DFT results

Within r2SCAN meta-GGA, an O atom (bonded to 3 Ga; 3.44 Å from the defect) at an O vacancy holding one H (charge -1; as H on metal; the missing O was bonded to 3 Ga; nearest metals Ga at 1.8 Å, Ga at 2.2 Å, Ga at 2.4 Å, Ga at 2.8 Å and Zn at 3.2 Å) in amorphous In-Ga-Zn oxide (In:Ga:Zn = 1:4:1) (remark: not checked against measurements; a learned potential made the glass; it may ionize in a larger cell; metals trap two of the electrons, and in HSE06 such forms are almost never as stable as charge +1; without the cell's charged background, about 0.2 eV higher per unit of positive charge; with the core hole its sign may differ) is found to have an initial-state oxygen 1s core-electron binding energy minus its mean value in the film without defects of -0.20 eV and an initial-state O 1s core-level shift (CLS) from the same atom's binding energy in the pristine structure of -0.35 eV.
Within r²SCAN+rVV10, the etch step (*Ge)(*GeF)(*Si)SiF → the surface without it + SiF2(g) (SiF2 leaving, with its neighbour's F) on Si$_{0.5}$Ge$_{0.5}$(100)-(2×1), with one F on each dimer atom (at a site where one Si atom starts bonded to F at 1.59, Si at 2.36, Ge at 2.39, Ge at 2.47 Å, 1.22 nm² cell) (remark: this method missed its lab check on desorption; for the first to leave a perfect terrace; one random arrangement of the alloy; other bonds change too) is found to have a reaction energy to the separated products of 3.15 eV.
Within r²SCAN on r²SCAN+rVV10 geometries, a surface O atom (bonded to 2 H and Hf; 0.2 Å above the adsorbate-free surface's top heavy atom) beside intact adsorbed HfI4 on surface-hydroxylated m-HfO$_{2}$($\bar{1}$11) (2.3 OH_t and 2.3 OH_br per nm²) (coverage 0.76 per nm²) (remark: at best metastable, as a reacted form is lower; a bond of the surface opens) is found to have an O Bader charge (ground state) of -1.31 e and a Bader charge on O in the core-hole state, including the charge of the hole of -0.88 e.
the gas-phase dissociative ionization e⁻ + GaH3(py) → GaH2(py) + H⁺ + 2 e⁻ (py: pyridine) was studied in ωB97M-V//ωB97X-D3(BJ) (remark: not checked against measurements), where its E$_{th}$ (thermochemical, 0 K) equals 16.92 eV.
The C–O complex (C$_{Si}$–O$_{N}$) in beta-Si$_{3}$N$_{4}$ (charge -1, C1 symmetry, local vibrational mode: the 2nd highest of 2, mainly a stretch of Si-C, in a phonon gap) was studied in r2SCAN meta-GGA (remark: may lie within the host's longitudinal optical band), where its mode kinetic energy fraction on N at 1.51 Å from the defect's C equals 0.18, its proportion of the vibrational mode's kinetic energy localised on the carbon of the defect equals 0.17, its modal KE fraction (nearby Si, higher value of 2) equals 0.09, its fraction of the mode's kinetic energy on a nearby Si atom (smaller contribution of 2 such atoms) equals 0.08, its kinetic energy distribution (KED) fraction for one nitrogen atom in the vicinity of the defect equals 0.08 and its mode kinetic energy fraction on N at 1.54 Å from the defect's C equals 0.06.
Within RPBE on rescaled r²SCAN geometries, a free-standing 0.61 nm thick (110) film of NiAl in Pm-3m (3 atomic layers, with 8.6 Cl atoms/nm² adsorbed in an ordered layer on the top face, 300 K, current along [1-10]) (remark: not checked against measurements; the adsorbed atoms are so close that they probably repel and overlap) is found to have a Sharvin conductance per unit width of 4.94 G₀/nm, a ballistic conductance per unit cross-sectional area of 0.620 ×10¹⁵ S/m², a bulk-normalized ballistic conductance per area of 0.621, a (σ/τ)/(σ/τ)_bulk at equal constant τ of 0.377 and a fraction of the adsorbate-free film's ballistic conductance along the same lattice direction of 0.704.
Within LDA on PBEsol geometries, randomly placed C atoms on Si sites in NiSi in Pnma (3.1 per 100 lattice sites, or 6% of the Si sites) is found to have an electronic density of states at the Fermi energy, N(E$_{F}$) of 0.28 states/(eV atom).
the gas-phase reaction Si(CH3)3(OCH3) + SiF(OSiH3)3 → SiF(CH3)3 + Si(OCH3)(OSiH3)3 (second reactant: a molecular model of a fluoride; surface modeled: silica) was studied in ωB97X-D3(BJ), where its d(Si-O) for the reacting bond of reactant 1 equals 1.66 Å, its Mayer bond order of the reacting Si-O bond in the first reactant equals 1.12, its first reactant's Hirshfeld charge on silicon equals 0.43 e, its Si–F interatomic distance for the bond undergoing reaction in the second reactant equals 1.58 Å, its Si-F Mayer BO (reacting bond, reactant 2) equals 1.22 and its Hirshfeld atomic charge of Si at the reaction center in reactant 2 equals 0.63 e.
Ti substitutional at the Mo site of freestanding single-layer 2H-MoSe$_{2}$ was studied in rev-vdW-DF2 (remark: not checked against measurements), where its defect formation energy in the neutral charge state, with chemical potentials set by hcp Ti and bcc Mo equals -0.23 eV.
Within harmonic transition-state theory on RPBE//rev-vdW-DF2, the reaction Mo((CH3)3CN)2(CH3)Cl* + H* → Mo((CH3)3CN)2Cl* + CH4* on Mo(110) (remark: a ligand is bound by another atom than usual; further bonds break past the saddle) is found to have a log10 of the forward rate coefficient in s⁻¹ per surface site at 200 °C, for unit coverages of the reactants of 2.2, a log10 of the forward rate coefficient in s⁻¹ per surface site at 300 °C, for unit coverages of the reactants of 4.1 and a log10 of the forward rate coefficient in s⁻¹ per surface site at 400 °C, for unit coverages of the reactants of 5.4.
Within DFT (PBEsol), an SnS-type monolayer of GeSe (at +2% biaxial strain, relaxed from a polar start) (remark: not checked against measurements) is found to have an in-plane 2D stress along armchair (negative if compressive) of 0.94 N/m and a 2D stress σ along the zigzag direction (σ > 0 for tension) of 1.44 N/m.
a free-standing (001) film of 6 cation layers cut from monoclinic (P21/c) ZrO2 (with 3 H2O taken up on each face per 27 Å² cell) was studied in PBEsol on r²SCAN+rVV10 geometries (remark: the same calculation in r2SCAN+rVV10 missed its lab check), where its E$_{surf}$ (mean of both faces, relative to the crystal and free H2O at 0 K) equals -0.55 J/m2 and its ΔE$_{ads}$ per H$_{2}$O vs. the bare slab (exothermic if negative) equals -1.168 eV.